DFT results

- low-density a-InGaZnO$_{4}$ (ρ = 5.24 g/cm³), H atom (of a hydroxyl; nearest O at 0.998 and 1.67 Å; its O has Ga at 1.85 Å (which has 4 O), In at 2.15 Å (3 O)) at interstitial H (charge -1; as a hydroxyl; nearest metals Ga at 2.5 Å, Zn at 2.5 Å, In at 2.7 Å, Zn at 3.0 Å and In at 3.1 Å): LAK on r2SCAN geometries (remark: such values missed their lab check, which had only other elements; a learned potential made the glass; it may ionize in a larger cell; metals trap two of the electrons, and in HSE06 such forms are almost never as stable as charge +1; includes a lasting rearrangement of the glass) ²H QCC (C_Q) 0.195 MHz, electric-field-gradient (EFG) asymmetry η 0.13
- the reaction BO* → B* + O* on Al/Ir-terminated IrAl(110): RPBE//rev-vdW-DF2 (remark: not checked against measurements) energy of reaction with all species adsorbed separately 1.12 eV
- gas-phase reaction Al(N(CH3)2)F2 → Al(N(CH3)2)F + F: a collision-limit estimate on ωB97M(2)//PBE0-D3(BJ) with Lindemann falloff (remark: not checked against measurements) lg(k$_{upper}$ / s⁻¹) at 300 °C, 100 Pa of N$_{2}$ -41.5
- amorphous In-Ga-Zn oxide (In:Ga:Zn = 3:1:1), Ga atom (bonded to 5 O; 3.96 Å from the defect) at an O vacancy holding two H (charge +2; as one H on metal and a hydroxyl; the missing O was bonded to 3 In; nearest metals In at 1.8 Å, In at 2.5 Å, In at 2.7 Å, Zn at 3.3 Å and In at 3.5 Å): r2SCAN (remark: such values missed their lab check; a learned potential made the glass) C_Q(⁷¹Ga) 12.5 MHz, electric-field-gradient (EFG) asymmetry η 0.77